First-principles data

PBEsol run on cubic Laves phase BiAu₂, point defect V_{Bi}⁰, supercell size: 24 atoms finished: density of states within about 0.4 eV of the Fermi level = 0.319 states/eV per atom
PW91 run on PdSe2 in Pa-3, As substituting for Se, 6.25% As finished: density of states within about 0.4 eV of the Fermi level = 0.549 states/eV per atom